DFT results

r2SCAN gives diffusion of the Mo self-interstitial along the coincidence interface of tetragonal MoSi2(110) with bcc Ta(110) (matched at 3:7 surface cells, rotated by 24.7°, Ta strained by 1.4% and -3.1%) (remark: this method missed its lab check; an idealized interface; metastable, as the host can rebuild around the defect; the defect's lowest form includes an antisite, and might come apart) a defect segregation energy, E_seg, from the MoSi₂ bulk to the boundary (negative for attraction) of -3.69 eV.

PBEsol gives diffusion of the Mo self-interstitial along the coincidence interface of tetragonal MoSi2(110) with TiN(001) (matched at 6:12 surface cells, rotated by 1.7°, TiN strained by 2.7% and -3.8%) (remark: the same calculation in r2SCAN missed its lab check; an idealized interface; the defect's lowest form includes an antisite, and might come apart) a defect segregation energy, E_seg, from the MoSi₂ bulk to the boundary (negative for attraction) of -6.79 eV.

RPBE gives diffusion of the Si vacancy along the (211) twin boundary in C11b MoSi2 (remark: not checked against measurements) a defect segregation energy, E_seg, from the MoSi₂ bulk to the boundary (negative for attraction) of -1.16 eV.